Within r2SCAN, the (001) face of SnMnCu2 [Cmcm, #63] (8.6 Å thick film) is found to have a DOS near E_F (about ±0.2 eV) of 0.360 states/eV per atom and a max. atomic spin moment m_s of 4.083 μ_B.

A Ga dopant on a Si site (Ga_{Si}) (next to 3 Si and 1 Sn) in Si2GeSn [P3m1, #156] (with 5.56% gallium) was studied in PBE, where its unit cell dimension a equals 4.084 angstrom, its unit-cell edge length c equals 6.861 angstrom, its average of the 4 shortest interatomic distances from the doping site equals 2.525 angstrom and its ΔV/V (per-atom volumes) equals 0.121 %.

Within PBEsol+D3, a two-dimensional structure of Sb4Se3Te3 [Pm, #6] (2L) (remark: doubtful) is found to have an electron affinity χ of 4.69 eV.

Within PBE, a Bi dopant on a Te site (Bi_{Te}) in zinc-blende mercury(II) telluride (with 25% bismuth) (remark: doubtful) is found to have a M_tot per cell of 0.285 μ_B and a max. atomic spin moment m_s of 0.058 μ_B.

Within PBE, a Ti dopant on a Sc site (Ti_{Sc}) (site 2 of 2) in In3Sc4N7 [R-3m, #166] (with 8.33% titanium) is found to have a calculated largest eigenvalue gap in the neighborhood of the Fermi level of 0.376 eV and a calculated energy gap between occupied and unoccupied states of 0.000 eV.

The (111) face of NiCu3 [Pm-3m, #221] (6.1 Å thick film) was studied in r2SCAN, where its work function equals 4.97 eV.

SnNi2Pd4Ge2 [Pm, #6] was studied in MACE-MPA-0 (machine-learned potential) (remark: doubtful: the cell and its end members may not have kept one structure), where its ΔE_mix vs. Amm2 Pd4Ni2Ge3 and Amm2 Pd4Ni2Sn3 equals -10.77 meV atom⁻¹.

An As dopant on a Se site (As_{Se}) (next to 2 Sn and 1 Ti) in Sn3TiS6Se2 [Cm, #8] (site fraction 1/4) was studied in PBE, where its ΔE_sub equals 1.64 eV.

The (100) face of Hf3Ge2 [P4/mbm, #127] (10.8 Å thick film) was studied in r2SCAN, where its DOS near E_F (about ±0.2 eV) equals 0.756 states/eV per atom.

A neutral La vacancy (V_{La}) in LaB5C [P4mm, #99] (56-atom host supercell, chemical potentials taken from the elemental phases) was studied in PET-MAD-S 1.6 (machine-learned potential), where its formation energy equals 2.26 eV.

C substituting for B in V5B2Si [Fmmm] (1 in 8) was studied in r2SCAN, where its unit cell dimension a equals 8.120 angstrom, its lattice constant b equals 8.122 angstrom, its unit-cell edge length c equals 10.69 angstrom, its avg. dopant–NN distance equals 1.879 angstrom and its ΔV/V (per-atom volumes) equals -0.738 %.

The (10-10) face of α-zirconium [P63/mmc, #194] (11.0 Å thick film) was studied in PBE (remark: doubtful: it includes the strain energy of another functional's geometry), where its surface formation energy equals 1.66 J/m2. When Zr (α (hcp), P63/mmc) is measured, the mean surface energy is 1.9 J/m².

The (10-10) face of dhcp palladium [P63/mmc, #194] (7.1 Å thick film) was studied in PBE, where its DOS near E_F (about ±0.2 eV) equals 2.305 states/eV per atom.

A neutral K vacancy (V_{K}) in parascandolaite (potassium trifluoromagnesate) (40-atom host supercell, chemical potentials taken from the elemental phases) was studied in r2SCAN, where its formation energy equals 7.32 eV.

A two-dimensional structure of MoW2S6 [Cm, #8] (2L) was studied in PBE+D3(BJ) (remark: doubtful), where its ionization potential (IP) equals 5.26 eV.

TaVC2 [P4/mmm] was studied in rVV10, where its calculated band-gap energy equals 0.00 eV.

Within HSE06, F substituting for C in a sheet of C (1 in 32) (remark: doubtful: the step to a band edge, which was taken from another method's bands, may not hold here) is found to have an electron affinity χ of 3.03 eV.

Within PBEsol, Al4Ni [C2/m, #12] is found to have a unit cell dimension a of 8.639 angstrom, a lattice constant b of 3.841 angstrom and a unit-cell edge length c of 6.109 angstrom.

A (001) film of InI (about 12 Å thick, with Tl for the outermost In) was studied in RPBE+D3, where its ionization potential (IP) equals 4.68 eV.

Sn2PbMg3Se6 [C2/m] was studied in PBEsol (remark: doubtful: it includes the strain energy of another functional's geometry), where its ΔE_mix vs. R-3m PbMgSe2 and R-3m SnMgSe2 equals 0.639 meV atom⁻¹.

A two-dimensional structure of germanium carbide [P-6m2, #187] (2L) was studied in AM05, where its calculated minimum direct energy gap equals 1.666 eV.

The (11-20) face of ZnMgO2 [P3m1, #156] (6.5 Å thick film) was studied in LDA (remark: doubtful: it includes the strain energy of another functional's geometry), where its surface formation energy equals 1.42 J/m2.

Within PBE, the (010) face of MoIrO5 [Amm2, #38] (9.9 Å thick film) is found to have a DOS near E_F (about ±0.2 eV) of 0.313 states/eV per atom.

Within PBE, MgZnSi2O6 [R3] is found to have a Voigt–Reuss–Hill shear modulus of 94.46 GPa, a VRH Young's modulus of 241.9 GPa, a c11 of 410.3 GPa, a c12 of 142.2 GPa, a c13 of 71.15 GPa and a c33 of 301.9 GPa.